DFT results

crystal & space group & method & remark & mixing energy relative to HfZr3Sb2P2 and ScZr3Sb2P2 in the P3m1 structure [meV per atom] \\
\hline
HfScZr6Sb4P4 & Cm & rev-vdW-DF2 & doubtful: it includes the strain energy of another functional's geometry & -3.289 \\